First-principles data

Y3TaPd12 in P4/mmm, neutral Pd vacancy (site 2 of 5), 32-atom cell
functional: r2SCAN+SOC
density of states within about 0.4 eV of the Fermi level: 0.256 states/eV per atom

cubic NbRhCu4 intermetallic in F-43m, neutral missing copper atom (V_Cu), 24-atom cell
functional: AM05
density of states within about 0.4 eV of the Fermi level: 0.445 states/eV per atom

tetragonal Mg5Pt3 intermetallic in I4/mcm
functional: r2SCAN+SOC
density of states within about 0.4 eV of the Fermi level: 0.350 states/eV per atom

orthorhombic La2Ni4GeP3 in Cmm2, antimony substitutional on phosphorus (Sb_P) (site 3 of 3), 1 in 9
functional: r²SCAN
density of states within about 0.4 eV of the Fermi level: 0.462 states/eV per atom

tetragonal Ta2Pd9Zn intermetallic in P4/mmm
functional: r²SCAN
remark: doubtful
density of states within about 0.4 eV of the Fermi level: 0.450 states/eV per atom

Nb3Si2 in P4/mbm, Li substituting for Si, 4.17% Li
functional: PBEsol
density of states within about 0.4 eV of the Fermi level: 0.535 states/eV per atom

6R-TaSe2
functional: HISS
density of states within about 0.4 eV of the Fermi level: 0.443 states/eV per atom

trigonal Pt5S3Se6Te in P3m1
functional: GFN1-xTB (tight binding)
density of states within about 0.4 eV of the Fermi level: 0.294 states/eV per atom